Relaxed structures from a DFT study of an As dangling bond (backed by two Ga and one As) near the interface of Al2O3 on As-terminated GaAs(001)

They can include metastable forms and reference structures, such as a clean host or a free molecule. Learned potentials proposed many of the starting structures, and made any amorphous part.

A reaction's end (Al56As56ClGa48H4O78, net moment 1 μB), relaxed in r2SCAN:
243
Lattice="11.3358 0 0 0 11.3358 0 -0.0883 -0.3394 31.3893" pbc="T T T"
As 9.626 3.448 0.044
As 3.643 3.498 0.262
As 1.125 6.506 0.273
As 7.554 7.295 0.298
As 0.882 0.388 0.379
H 0.059 5.452 0.524
As 10.338 10.004 0.545
As 4.868 10.135 0.731
As 6.579 0.569 0.915
Ga 8.589 5.264 1.387
Ga 11.176 2.497 1.608
Ga 5.396 2.658 1.744
Ga 2.717 5.247 1.685
Ga 0.05 8.05 1.807
Ga 5.913 8.159 1.864
Ga 2.773 11.001 1.875
Ga 8.594 10.917 2.072
As 7.093 3.949 2.99
As 4.259 6.713 3.03
As 1.334 3.82 3.139
As 9.857 6.655 3.109
As 1.464 9.461 3.237
As 4.145 1.142 3.272
As 9.959 1.138 3.282
As 7.164 9.512 3.438
Ga 5.672 5.302 4.479
Ga 11.292 5.265 4.538
Ga 8.435 2.547 4.558
Ga 2.894 8.043 4.596
Ga 0.026 10.945 4.615
Ga 5.628 11.012 4.644
Ga 2.733 2.517 4.667
Ga 8.569 8.016 4.7
As 7.081 1.087 6.003
As 4.255 3.919 5.975
As 9.885 3.893 6.008
As 1.426 6.645 5.97
As 7.055 6.65 6.027
As 4.245 9.527 6.013
As 9.967 9.513 6.032
As 1.403 1.022 6.06
Ga 11.298 2.445 7.424
Ga 5.654 2.491 7.401
Ga 2.842 5.285 7.429
Ga 8.488 5.271 7.449
Ga 0.051 8.082 7.405
Ga 5.676 8.123 7.422
Ga 2.839 10.938 7.449
Ga 8.51 10.957 7.397
As 4.276 1.045 8.821
As 9.91 1.019 8.846
As 1.416 3.849 8.826
As 7.08 3.853 8.849
As 4.257 6.713 8.839
As 9.938 6.698 8.819
As 1.435 9.487 8.836
As 7.104 9.539 8.827
Ga 2.846 2.438 10.241
Ga -0.006 5.263 10.238
Ga 5.692 5.306 10.239
Ga 8.531 8.111 10.237
Ga -0.007 10.886 10.222
Ga 5.707 10.983 10.244
Ga 8.492 2.435 10.261
Ga 2.85 8.108 10.277
As 1.432 0.956 11.591
As 4.292 3.882 11.63
As 4.283 9.562 11.637
As 7.13 1.018 11.712
As 9.878 3.887 11.66
As 1.42 6.66 11.661
As 7.131 6.692 11.667
As 9.909 9.51 11.688
Ga 11.275 2.34 12.913
Ga 5.753 8.189 13.011
Ga 5.739 2.522 13.062
Ga 2.865 5.257 13.061
Ga -0.035 8.034 13.066
Ga 2.874 10.957 13.079
Ga 8.492 5.287 13.18
Ga 8.527 10.918 13.174
As 1.463 3.627 14.264
As 4.326 1.115 14.421
As 4.359 6.759 14.41
As 1.42 9.457 14.406
As 9.996 1.025 14.5
As 7.09 3.858 14.64
As 9.945 6.674 14.615
As 7.092 9.477 14.593
Ga -0.019 4.901 15.657
Ga 2.957 8.212 15.823
Ga 2.851 2.407 15.901
Ga 0.148 10.915 15.882
Ga 5.722 11.089 15.873
Ga 8.575 2.38 16.027
Ga 5.554 5.291 15.982
Ga 8.568 8.143 16.145
As 2.109 5.985 16.656
H 9.555 5.612 17.129
As 9.624 10.076 17.142
As 3.753 10.19 17.15
As 1.887 0.591 17.342
As 3.752 4.28 17.336
As 10.213 3.551 17.408
As 7.077 1.006 17.507
As 6.973 6.716 17.528
H 5.981 2.097 17.638
Cl 0.739 6.294 18.438
Al 8.718 5.286 18.575
Al 10.03 9.851 19.442
Al 4.231 10.28 19.526
O 9.675 6.144 19.774
Al 6.37 7.423 19.754
O 5.305 0.321 20.085
O 8.201 4.302 20.09
O 10.87 8.366 20.068
O 5.069 8.772 20.079
O 8.404 10.157 20.14
O 2.567 10.386 20.192
Al 7.25 0.134 20.321
O 2.692 2.018 20.278
O 2.277 7.61 20.325
O 5.441 3.274 20.415
Al 1.193 9.123 20.44
O 0.056 10.688 20.411
Al 1.456 0.606 20.459
O 5.111 6.281 20.479
O 8.222 1.612 20.575
Al 4.411 1.815 20.577
O 0.224 1.983 20.626
Al 1.473 5.969 20.656
Al 7.216 3.089 20.801
O 0.285 4.626 20.752
O 2.789 4.723 20.757
Al 3.955 7.591 20.789
O 7.712 7.778 20.831
Al 1.495 3.306 20.975
Al 9.837 4.772 20.976
Al 9.558 7.447 20.994
Al 4.533 4.72 21.125
Al 9.952 1.678 21.311
Al 7.839 9.255 21.909
O 9.639 3.277 22.098
O 7.174 10.937 22.139
O 9.659 6.067 22.225
O 9.566 8.923 22.223
O 1.058 9.117 22.216
O 1.745 0.648 22.314
O 4.373 1.709 22.346
Al 10.905 10.138 22.429
O 10.114 0.417 22.518
O 1.295 6.402 22.456
O 3.777 7.714 22.523
O 6.969 2.94 22.587
O 4.788 4.537 22.846
O 1.485 3.458 22.91
Al 3.381 0.407 23.037
Al 2.053 7.92 23.018
O 4.125 10.261 22.96
O 6.661 8.553 23.213
Al 4.921 8.838 23.325
Al 5.407 2.639 23.439
Al 8.515 3.078 23.439
Al 1.33 1.825 23.604
Al 1.277 5.099 23.653
Al 7.48 0.241 23.773
Al 9.493 5.946 23.942
O 11.175 10.357 24.227
O 8.6 1.566 24.252
O 5.979 0.957 24.375
O 8.451 4.518 24.402
O 2.73 1.148 24.518
O 8.714 7.404 24.501
Al 10.017 0.433 24.56
O -0.06 1.823 24.631
Al 4.558 5.079 24.584
O 11.076 5.383 24.646
O 2.717 5.64 24.573
O 8.625 10.435 24.585
O 2.036 8.49 24.687
Al 6.715 7.685 24.858
O 4.93 3.346 24.951
O 6.25 5.952 25.038
O 4.913 8.272 24.993
Al 9.091 8.91 25.363
Al 0.759 9.526 25.416
Al 3.454 9.024 25.837
Al 7.464 4.912 25.863
Al 5.592 0.388 26.012
O 4.23 10.616 25.976
Al 2.839 0.56 26.204
O 7.546 8.549 26.293
O 10.706 8.757 26.31
Al -0.039 2 26.413
Al 2.688 6.056 26.362
O 1.895 10.354 26.413
O 10.275 0.533 26.521
O 4.098 5.053 26.48
Al 10.805 5.127 26.471
O 8.978 5.631 26.625
Al 4.697 3.407 26.727
O 4.444 1.539 26.849
O 1.69 1.887 26.826
O 6.975 0.088 26.941
O 10.599 3.484 26.984
O 6.519 3.851 26.977
O 1.102 5.635 26.975
O 3.133 7.691 26.981
Al 7.69 8.404 28.011
Al 11.095 8.687 28.126
Al 10.313 0.323 28.29
O 3.727 3.166 28.428
Al 8.822 5.662 28.407
O 7.399 6.734 28.491
Al 1.723 2.376 28.57
O 9.384 8.604 28.637
Al 6.928 0.153 28.657
O 11.194 1.779 28.731
Al 6.791 3.581 28.746
O 10.53 5.519 28.716
O 1.022 7.63 28.708
O 0.178 10.347 28.67
Al 4.43 1.41 28.757
Al 2.946 7.711 28.773
O 8.46 4.027 28.889
Al 1.026 5.749 28.919
O 5.128 -0.228 28.999
O 6.219 1.941 29.008
O 8.787 0.014 29.128
O 2.649 0.893 29.061
Al 10.535 3.547 29.078
O 2.893 5.906 29.095
O 1.056 3.905 29.154
O 7.082 9.537 29.243
O 4.833 7.789 29.291
O 5.639 4.864 29.407
O 2.941 9.435 29.376
Al 1.744 10.746 29.547
Al 3.882 4.496 29.641
Al 6.091 6.568 29.745
Al 4.764 9.549 29.73
Al 8.779 9.729 29.975
H 6.867 0.401 30.848

A reaction's end (Al56As56ClGa48H4O78, net moment 1 μB), relaxed in r2SCAN:
243
Lattice="11.3358 0 0 0 11.3358 0 -0.0883 -0.3394 31.3893" pbc="T T T"
As 9.62 3.454 0.073
As 3.638 3.522 0.271
As 1.139 6.532 0.287
As 7.534 7.295 0.308
As 0.872 0.389 0.386
H 0.072 5.476 0.522
As 10.324 10.009 0.552
As 4.858 10.139 0.732
As 6.568 0.576 0.92
Ga 8.581 5.276 1.413
Ga 11.173 2.509 1.637
Ga 2.715 5.264 1.705
Ga 5.388 2.671 1.755
Ga 0.048 8.059 1.827
Ga 5.903 8.169 1.881
Ga 2.766 11.006 1.89
Ga 8.585 10.93 2.082
As 7.086 3.957 3.016
As 4.254 6.725 3.062
As 9.853 6.668 3.137
As 1.333 3.838 3.168
As 9.951 1.146 3.304
As 4.141 1.152 3.289
As 1.456 9.474 3.263
As 7.157 9.525 3.456
Ga 5.669 5.314 4.51
Ga 8.431 2.558 4.589
Ga 11.291 5.283 4.574
Ga 2.888 8.057 4.628
Ga 0.02 10.96 4.645
Ga 2.734 2.529 4.693
Ga 8.563 8.034 4.728
Ga 5.625 11.026 4.672
As 7.078 1.1 6.041
As 4.254 3.93 6.012
As 9.881 3.907 6.043
As 1.424 6.664 6.019
As 4.241 9.542 6.048
As 1.399 1.038 6.09
As 7.052 6.665 6.058
As 9.96 9.532 6.068
Ga 5.653 2.506 7.448
Ga 8.508 10.976 7.445
Ga 11.3 2.464 7.461
Ga 2.845 5.296 7.475
Ga 8.484 5.29 7.486
Ga 0.048 8.113 7.452
Ga 5.671 8.135 7.459
Ga 2.832 10.954 7.485
As 9.916 1.042 8.894
As 4.266 1.056 8.863
As 1.416 3.859 8.876
As 7.076 3.879 8.898
As 4.258 6.729 8.891
As 9.936 6.719 8.858
As 1.429 9.522 8.896
As 7.1 9.547 8.871
Ga 2.846 2.444 10.301
Ga 8.504 2.468 10.305
Ga 0.003 5.297 10.279
Ga 5.692 5.326 10.306
Ga 2.833 8.116 10.326
Ga 8.53 8.126 10.287
Ga 0.001 10.933 10.3
Ga 5.691 10.986 10.283
As 1.433 0.996 11.708
As 7.122 1.038 11.721
As 4.267 3.905 11.685
As 9.893 3.931 11.708
As 1.414 6.677 11.73
As 7.154 6.705 11.739
As 9.922 9.52 11.739
As 4.267 9.561 11.694
Ga -0.004 2.479 13.019
Ga 5.74 2.537 13.075
Ga 5.724 8.168 13.067
Ga 2.838 5.259 13.155
Ga 11.295 8.05 13.153
Ga 8.522 10.945 13.167
Ga 2.888 10.955 13.166
Ga 8.54 5.313 13.27
As 4.324 1.147 14.446
As 9.95 1.113 14.473
As 1.413 3.776 14.484
As 4.383 6.696 14.46
As 1.463 9.376 14.533
As 7.108 3.851 14.646
As 7.055 9.539 14.584
As 10.012 6.68 14.752
Ga 0.165 11.109 15.778
Ga 2.886 2.446 15.939
Ga 5.683 11.109 15.905
Ga 5.547 5.197 16.009
Ga 8.591 2.447 16.071
Ga 0.15 5.084 16.116
Ga 3.003 7.855 16.075
Ga 8.478 8.157 16.057
H 1.019 8.893 16.47
As 3.754 10.128 17.12
As 9.627 10.092 17.082
As 1.901 0.591 17.33
As 3.881 4.128 17.444
As 7.109 0.988 17.501
As 10.152 3.59 17.523
As 2.122 5.891 17.524
As 7.037 6.672 17.499
H 6.072 2.103 17.711
Cl 0.579 8.457 17.726
Al 8.707 5.214 18.588
Al 9.95 9.912 19.459
Al 4.218 10.294 19.484
O 9.723 6.137 19.692
Al 6.351 7.417 19.711
O 5.05 8.768 20.014
O 5.297 0.327 20.077
O 8.175 4.35 20.145
O 10.748 8.406 20.055
O 8.33 10.16 20.12
O 2.203 7.589 20.228
O 2.555 10.371 20.162
Al 7.207 0.151 20.343
O 2.694 1.995 20.25
Al 1.136 9.125 20.328
O 0.035 10.708 20.315
Al 1.457 0.592 20.434
O 5.466 3.272 20.433
O 5.082 6.287 20.426
Al 1.537 5.919 20.526
O 8.213 1.616 20.574
Al 4.412 1.831 20.559
O 0.234 1.974 20.619
O 0.323 4.622 20.588
Al 3.903 7.595 20.687
Al 7.224 3.098 20.827
O 2.824 4.676 20.767
O 7.687 7.762 20.799
Al 1.509 3.287 20.93
Al 9.878 4.767 20.918
Al 9.516 7.426 20.944
Al 4.56 4.724 21.119
Al 9.96 1.673 21.289
Al 7.8 9.237 21.897
O 9.668 3.279 22.074
O 1.01 9.102 22.126
O 7.157 10.93 22.144
O 9.672 6.057 22.168
O 9.518 8.91 22.216
O 1.751 0.629 22.288
O 4.376 1.717 22.333
O 1.305 6.368 22.367
O 3.732 7.738 22.424
Al 10.867 10.1 22.417
O 10.11 0.392 22.478
O 6.987 2.934 22.605
O 4.82 4.558 22.84
O 1.461 3.449 22.861
Al 2.01 7.91 22.934
Al 3.386 0.406 23.014
O 4.137 10.265 22.958
O 6.634 8.524 23.184
Al 4.889 8.808 23.274
Al 5.417 2.629 23.438
Al 8.547 3.076 23.428
Al 1.328 1.815 23.564
Al 1.29 5.097 23.592
Al 7.48 0.24 23.771
Al 9.496 5.949 23.887
O 8.618 1.557 24.233
O 11.158 10.328 24.201
O 5.984 0.963 24.373
O 8.474 4.519 24.387
Al 10.018 0.413 24.55
O 2.726 1.148 24.493
O 2.711 5.623 24.544
O 8.71 7.392 24.473
O -0.055 1.797 24.599
Al 4.559 5.075 24.573
O 11.084 5.39 24.585
O 2.012 8.464 24.617
O 8.617 10.427 24.582
Al 6.691 7.672 24.836
O 4.91 3.339 24.938
O 4.877 8.233 24.942
O 6.256 5.939 25.033
Al 9.079 8.893 25.346
Al 0.748 9.491 25.378
Al 3.431 9.013 25.79
Al 7.481 4.911 25.851
Al 5.586 0.376 26.002
O 4.23 10.597 25.951
Al 2.835 0.542 26.173
Al 2.669 6.048 26.332
O 7.531 8.525 26.275
O 10.697 8.744 26.29
Al -0.038 1.992 26.379
Al 10.807 5.108 26.394
O 1.897 10.323 26.357
O 10.278 0.527 26.506
O 4.085 5.05 26.464
O 9.001 5.628 26.622
Al 4.691 3.403 26.715
O 4.434 1.525 26.834
O 1.682 1.853 26.82
O 6.968 0.071 26.93
O 10.611 3.48 26.929
O 3.109 7.688 26.948
O 6.521 3.848 26.958
O 1.077 5.638 26.952
Al 7.689 8.393 27.999
Al 11.093 8.69 28.106
Al 10.309 0.329 28.277
O 3.733 3.159 28.416
Al 8.836 5.645 28.405
O 7.412 6.723 28.492
Al 6.922 0.143 28.647
Al 1.702 2.36 28.561
O 9.384 8.608 28.62
Al 4.423 1.402 28.741
O 11.175 1.79 28.733
Al 6.79 3.573 28.728
O 1.012 7.625 28.689
Al 2.937 7.706 28.746
O 0.18 10.351 28.654
O 10.525 5.497 28.783
O 8.463 4.007 28.876
Al 1.016 5.743 28.897
O 5.121 -0.236 28.993
O 6.215 1.933 28.991
O 8.783 0.014 29.117
O 2.641 0.892 29.067
Al 10.533 3.554 29.12
O 1.061 3.898 29.146
O 2.883 5.902 29.07
O 7.083 9.531 29.231
O 4.83 7.784 29.273
O 5.637 4.859 29.391
O 2.932 9.427 29.365
Al 3.876 4.494 29.626
Al 1.738 10.742 29.555
Al 6.09 6.563 29.737
Al 4.752 9.541 29.725
Al 8.78 9.728 29.963
H 6.859 0.403 30.852

A reaction's end (Al56As56ClGa48H4O78, net moment 1 μB), relaxed in r2SCAN:
243
Lattice="11.3358 0 0 0 11.3358 0 -0.0883 -0.3394 31.3893" pbc="T T T"
As 9.624 3.452 0.062
As 3.639 3.51 0.272
As 1.133 6.519 0.278
As 7.545 7.3 0.299
As 0.876 0.389 0.383
H 0.068 5.464 0.53
As 10.333 10.007 0.551
As 4.864 10.138 0.73
As 6.575 0.574 0.914
Ga 8.592 5.278 1.398
Ga 11.178 2.512 1.625
Ga 5.397 2.669 1.746
Ga 2.72 5.263 1.694
Ga 0.054 8.061 1.813
Ga 5.913 8.172 1.873
Ga 2.774 11.009 1.881
Ga 8.592 10.931 2.075
As 7.093 3.962 2.998
As 4.26 6.727 3.044
As 9.86 6.671 3.121
As 1.338 3.841 3.155
As 1.464 9.474 3.247
As 9.958 1.15 3.291
As 4.148 1.156 3.277
As 7.165 9.529 3.446
Ga 5.677 5.318 4.49
Ga 8.439 2.566 4.57
Ga 11.298 5.29 4.556
Ga 2.896 8.062 4.61
Ga 0.029 10.963 4.624
Ga 2.743 2.537 4.675
Ga 8.574 8.038 4.711
Ga 5.633 11.032 4.655
As 7.085 1.109 6.02
As 4.262 3.939 5.99
As 9.887 3.916 6.021
As 1.43 6.673 5.998
As 7.059 6.671 6.035
As 4.248 9.55 6.025
As 9.97 9.537 6.046
As 1.407 1.044 6.063
Ga 5.663 2.518 7.424
Ga 11.31 2.472 7.428
Ga 2.853 5.308 7.449
Ga 0.056 8.12 7.432
Ga 5.68 8.145 7.43
Ga 8.518 10.984 7.416
Ga 8.491 5.3 7.462
Ga 2.841 10.966 7.458
As 4.274 1.071 8.835
As 1.423 3.868 8.841
As 9.939 6.727 8.835
As 7.108 9.559 8.837
As 9.927 1.053 8.858
As 7.085 3.891 8.873
As 4.267 6.743 8.859
As 1.439 9.537 8.865
Ga 0.008 5.297 10.245
Ga 5.702 11 10.244
Ga 2.857 2.466 10.268
Ga 8.521 2.479 10.268
Ga 5.701 5.345 10.275
Ga 2.849 8.137 10.289
Ga 8.529 8.137 10.258
Ga 0.009 10.947 10.264
As 1.444 1.016 11.664
As 7.137 1.052 11.678
As 4.275 3.931 11.653
As 9.902 3.933 11.684
As 1.426 6.688 11.671
As 7.151 6.723 11.716
As 9.925 9.536 11.694
As 4.291 9.577 11.655
Ga 0.006 2.473 12.992
Ga 5.772 2.57 13.018
Ga 2.861 5.312 13.116
Ga -0.033 8.055 13.081
Ga 5.715 8.176 13.058
Ga 2.878 10.951 13.106
Ga 8.527 10.959 13.127
Ga 8.538 5.322 13.232
As 4.361 1.161 14.368
As 1.402 3.837 14.424
As 1.469 9.379 14.445
As 9.95 1.115 14.451
As 4.331 6.772 14.474
As 7.1 3.883 14.627
As 7.074 9.553 14.556
As 10.017 6.691 14.692
Ga 0.069 10.934 15.676
Ga 3.027 2.647 15.791
Ga 5.74 11.162 15.867
Ga 8.6 2.474 16.041
Ga 5.541 5.277 15.978
Ga 2.817 7.94 16.031
Ga 8.488 8.134 16.017
Ga 0.139 5.129 16.084
As 2.048 0.585 16.857
As 9.662 9.996 17.092
As 3.847 10.136 17.074
As 3.848 4.248 17.428
As 7.141 1.021 17.48
As 10.17 3.607 17.483
As 2.049 5.994 17.495
As 7.057 6.672 17.493
H 6.1 2.131 17.691
Cl 0.987 8.973 17.973
H 1.624 0.782 18.3
Al 8.712 5.189 18.59
Al 9.958 9.867 19.471
Al 4.207 10.301 19.489
O 9.704 6.101 19.717
Al 6.345 7.408 19.704
O 5.025 8.753 19.99
O 5.312 0.314 20.083
O 8.171 4.304 20.132
O 10.693 8.37 20.092
O 8.327 10.139 20.115
Al 1.12 9.074 20.228
O 2.568 10.423 20.188
O 2.676 1.947 20.277
O 2.218 7.529 20.28
Al 7.21 0.12 20.374
O 5.449 3.246 20.437
O 5.088 6.265 20.43
O 0 10.701 20.382
Al 1.449 0.541 20.602
O 8.209 1.585 20.588
Al 4.403 1.8 20.584
O 0.317 4.597 20.616
Al 1.525 5.897 20.6
O 0.24 1.941 20.677
Al 3.911 7.571 20.703
Al 7.214 3.066 20.827
O 2.817 4.647 20.782
O 7.664 7.744 20.813
Al 9.865 4.738 20.935
Al 1.504 3.264 20.958
Al 9.49 7.395 20.968
Al 4.558 4.705 21.129
Al 9.951 1.639 21.317
Al 7.791 9.208 21.922
O 9.658 3.252 22.085
O 1.018 9.085 22.075
O 9.654 6.022 22.19
O 7.152 10.903 22.161
O 9.497 8.88 22.253
O 1.758 0.605 22.388
O 4.373 1.698 22.355
O 1.296 6.35 22.411
O 3.744 7.718 22.439
Al 10.863 10.062 22.39
O 10.094 0.364 22.511
O 6.98 2.912 22.607
O 1.468 3.438 22.897
O 4.818 4.535 22.851
Al 2.009 7.917 22.913
O 4.139 10.244 22.997
Al 3.411 0.393 23.082
O 6.63 8.5 23.204
Al 4.889 8.783 23.301
Al 5.414 2.626 23.449
Al 8.537 3.053 23.438
Al 1.352 1.822 23.633
Al 1.286 5.085 23.637
Al 7.476 0.219 23.791
Al 9.49 5.921 23.912
O 8.612 1.537 24.247
O 11.151 10.286 24.192
O 5.975 0.941 24.386
O 8.464 4.492 24.4
Al 10.021 0.385 24.537
O 2.761 1.164 24.547
O 8.703 7.364 24.491
O -0.055 1.775 24.629
Al 4.561 5.061 24.591
O 11.076 5.366 24.619
O 2.719 5.597 24.571
O 2.017 8.456 24.607
O 8.611 10.409 24.596
Al 6.696 7.651 24.854
O 4.918 3.326 24.955
O 6.253 5.919 25.045
O 4.879 8.213 24.968
Al 9.084 8.874 25.346
Al 0.747 9.468 25.375
Al 3.428 8.997 25.797
Al 7.473 4.886 25.862
Al 5.585 0.36 26.021
O 4.229 10.579 25.984
Al 2.836 0.525 26.213
O 7.534 8.515 26.281
O 10.701 8.718 26.296
Al -0.051 1.963 26.411
Al 10.801 5.095 26.436
Al 2.678 6.027 26.355
O 1.891 10.307 26.358
O 10.273 0.494 26.518
O 4.096 5.035 26.488
O 8.987 5.606 26.628
Al 4.694 3.385 26.73
O 1.676 1.839 26.838
O 6.972 0.062 26.944
O 4.439 1.511 26.856
O 10.599 3.458 26.963
O 6.521 3.826 26.975
O 1.087 5.61 26.966
O 3.101 7.674 26.956
Al 7.687 8.383 28.002
Al 11.092 8.67 28.11
Al 10.305 0.298 28.289
O 3.731 3.145 28.43
Al 8.826 5.638 28.409
O 7.404 6.713 28.492
Al 1.703 2.345 28.576
O 9.382 8.59 28.628
Al 6.924 0.129 28.661
O 11.173 1.762 28.736
Al 6.789 3.56 28.744
O 10.525 5.49 28.749
O 1.012 7.608 28.698
O 0.182 10.328 28.663
Al 4.427 1.391 28.76
Al 2.934 7.693 28.754
O 8.46 4.001 28.887
Al 1.018 5.726 28.909
O 5.123 -0.247 29.003
O 6.217 1.921 29.011
O 8.781 -0.009 29.133
O 2.644 0.873 29.072
Al 10.526 3.533 29.094
O 2.884 5.888 29.078
O 1.053 3.881 29.154
O 7.077 9.513 29.238
O 4.826 7.77 29.279
O 5.638 4.848 29.404
O 2.933 9.414 29.372
Al 3.878 4.483 29.633
Al 1.737 10.725 29.56
Al 6.089 6.554 29.74
Al 4.755 9.527 29.727
Al 8.773 9.702 29.976
H 6.867 0.4 30.848

A reaction's end (Al56As56ClGa48H4O78, net moment 1 μB), relaxed in r2SCAN under constraints:
243
Lattice="11.3358 0 0 0 11.3358 0 -0.0883 -0.3394 31.3893" pbc="T T T"
As 9.623 3.453 0.063
As 3.638 3.509 0.273
As 1.132 6.518 0.277
As 7.546 7.304 0.298
As 0.876 0.392 0.382
H 0.069 5.464 0.534
As 10.333 10.009 0.551
As 4.865 10.141 0.73
As 6.576 0.577 0.912
Ga 8.592 5.281 1.398
Ga 11.179 2.515 1.625
Ga 5.398 2.671 1.745
Ga 2.722 5.265 1.693
Ga 0.055 8.064 1.812
Ga 5.914 8.175 1.873
Ga 2.774 11.013 1.88
Ga 8.594 10.935 2.074
As 7.094 3.965 2.997
As 4.262 6.731 3.043
As 9.862 6.675 3.12
As 1.339 3.845 3.154
As 1.466 9.477 3.245
As 4.149 1.159 3.276
As 9.96 1.153 3.29
As 7.167 9.532 3.446
Ga 5.679 5.322 4.489
Ga 8.441 2.57 4.568
Ga 11.3 5.294 4.556
Ga 2.899 8.066 4.609
Ga 0.032 10.966 4.623
Ga 2.745 2.541 4.674
Ga 8.576 8.042 4.71
Ga 5.635 11.036 4.654
As 7.087 1.114 6.018
As 4.264 3.944 5.989
As 9.889 3.92 6.02
As 1.432 6.678 5.997
As 7.061 6.675 6.034
As 9.973 9.541 6.046
As 4.25 9.554 6.024
As 1.409 1.048 6.062
Ga 5.666 2.523 7.422
Ga 11.312 2.477 7.427
Ga 2.855 5.314 7.448
Ga 0.059 8.125 7.432
Ga 5.683 8.15 7.429
Ga 8.522 10.99 7.414
Ga 8.494 5.304 7.461
Ga 2.844 10.971 7.457
As 4.277 1.076 8.833
As 1.425 3.874 8.839
As 9.944 6.731 8.833
As 7.111 9.565 8.834
As 9.928 1.059 8.857
As 7.087 3.896 8.872
As 4.269 6.749 8.858
As 1.441 9.544 8.865
Ga 0.01 5.301 10.245
Ga 5.708 11.007 10.242
Ga 2.861 2.474 10.264
Ga 8.523 2.485 10.269
Ga 5.704 5.351 10.273
Ga 2.853 8.144 10.289
Ga 8.534 8.143 10.253
Ga 0.012 10.957 10.264
As 1.447 1.029 11.662
As 7.14 1.058 11.68
As 4.279 3.936 11.651
As 9.904 3.936 11.686
As 1.429 6.693 11.669
As 7.157 6.73 11.71
As 9.927 9.545 11.691
As 4.295 9.587 11.653
Ga 0.01 2.482 13
Ga 5.775 2.578 13.021
Ga 5.725 8.186 13.049
Ga 2.865 5.316 13.114
Ga -0.032 8.061 13.074
Ga 2.884 10.968 13.098
Ga 8.533 10.967 13.13
Ga 8.537 5.327 13.23
As 4.358 1.176 14.375
As 1.402 3.852 14.431
As 1.476 9.392 14.425
As 9.96 1.114 14.459
As 4.351 6.772 14.458
As 7.103 3.888 14.63
As 7.075 9.563 14.557
As 10.014 6.7 14.684
Ga 0.084 10.929 15.679
Ga 3.026 2.665 15.804
Ga 5.742 -0.161 15.868
Ga 8.611 2.482 16.044
Ga 5.538 5.277 15.985
Ga 2.842 7.966 15.985
Ga 8.486 8.139 16.013
Ga 0.145 5.164 16.086
As 2.051 0.582 16.866
As 9.689 9.978 17.092
As 3.851 10.139 17.07
As 3.823 4.286 17.432
As 7.15 1.027 17.482
As 10.183 3.623 17.48
As 2.042 6.089 17.48
As 7.059 6.675 17.493
H 6.113 2.138 17.698
Cl 0.998 8.825 17.958
H 1.608 0.763 18.305
Al 8.715 5.191 18.589
Al 9.952 9.865 19.47
Al 4.206 10.292 19.485
O 9.702 6.101 19.723
Al 6.343 7.403 19.703
O 5.022 8.746 19.99
O 5.309 0.308 20.081
O 8.171 4.3 20.13
O 10.685 8.372 20.1
O 8.323 10.135 20.113
Al 1.116 9.066 20.218
O 2.562 10.41 20.174
O 2.675 1.943 20.275
O 2.215 7.518 20.302
Al 7.207 0.117 20.373
O 5.447 3.241 20.436
O 5.088 6.26 20.434
O 0.008 10.697 20.352
Al 1.448 0.535 20.593
O 8.207 1.581 20.59
Al 4.401 1.794 20.581
O 0.315 4.595 20.621
Al 1.521 5.894 20.634
O 0.239 1.937 20.676
Al 3.911 7.564 20.709
Al 7.212 3.063 20.824
O 2.813 4.644 20.788
O 7.659 7.74 20.817
Al 9.862 4.735 20.937
Al 1.502 3.259 20.958
Al 9.485 7.391 20.973
Al 4.556 4.699 21.129
Al 9.95 1.634 21.316
Al 7.785 9.204 21.924
O 9.656 3.247 22.085
O 1.014 9.085 22.071
O 9.651 6.018 22.195
O 7.149 10.899 22.16
O 9.491 8.874 22.259
O 1.758 0.6 22.382
O 4.372 1.694 22.353
O 1.288 6.348 22.43
O 3.744 7.712 22.446
Al 10.859 10.051 22.397
O 10.099 0.354 22.503
O 6.978 2.91 22.605
O 1.464 3.434 22.899
O 4.816 4.529 22.852
Al 2.007 7.919 22.914
O 4.136 10.239 22.992
Al 3.41 0.389 23.08
O 6.627 8.497 23.208
Al 4.887 8.78 23.305
Al 5.411 2.625 23.446
Al 8.534 3.049 23.436
Al 1.348 1.815 23.629
Al 1.283 5.077 23.65
Al 7.472 0.214 23.79
Al 9.489 5.915 23.918
O 8.612 1.531 24.241
O 11.147 10.279 24.195
O 5.973 0.938 24.385
O 8.46 4.486 24.401
Al 10.018 0.379 24.54
O 2.756 1.158 24.544
O 8.7 7.36 24.494
O -0.058 1.768 24.627
Al 4.559 5.056 24.592
O 11.072 5.36 24.628
O 2.719 5.59 24.577
O 2.016 8.456 24.608
O 8.608 10.405 24.596
Al 6.694 7.647 24.857
O 4.916 3.322 24.955
O 6.25 5.915 25.044
O 4.878 8.21 24.972
Al 9.082 8.869 25.348
Al 0.745 9.464 25.38
Al 3.426 8.994 25.8
Al 7.47 4.881 25.863
Al 5.583 0.357 26.02
O 4.227 10.577 25.981
Al 2.834 0.523 26.212
O 7.532 8.512 26.283
O 10.699 8.714 26.299
Al -0.054 1.959 26.41
Al 10.798 5.092 26.447
Al 2.679 6.022 26.361
O 1.889 10.305 26.362
O 10.27 0.49 26.519
O 4.1 5.033 26.491
O 8.981 5.602 26.629
Al 4.693 3.381 26.732
O 1.673 1.837 26.837
O 6.969 0.06 26.944
O 4.436 1.508 26.856
O 10.596 3.453 26.964
O 6.519 3.821 26.976
O 1.088 5.604 26.969
O 3.099 7.671 26.958
Al 7.685 8.381 28.004
Al 11.089 8.666 28.114
Al 10.303 0.294 28.29
O 3.729 3.142 28.43
Al 8.822 5.635 28.409
O 7.4 6.711 28.493
Al 1.7 2.342 28.576
O 9.379 8.586 28.631
Al 6.922 0.126 28.66
O 11.171 1.758 28.737
Al 6.787 3.556 28.746
O 10.524 5.487 28.739
O 1.01 7.604 28.699
O 0.179 10.324 28.664
Al 4.424 1.388 28.76
Al 2.932 7.691 28.757
O 8.458 3.998 28.889
Al 1.017 5.723 28.91
O 5.121 -0.25 29.001
O 6.214 1.917 29.011
O 8.778 -0.013 29.134
O 2.641 0.871 29.071
Al 10.524 3.528 29.093
O 2.883 5.885 29.078
O 1.049 3.877 29.155
O 7.074 9.511 29.238
O 4.823 7.767 29.281
O 5.637 4.845 29.406
O 2.931 9.411 29.373
Al 3.877 4.48 29.634
Al 1.735 10.723 29.56
Al 6.086 6.552 29.742
Al 4.754 9.525 29.727
Al 8.769 9.699 29.978
H 6.865 0.404 30.845
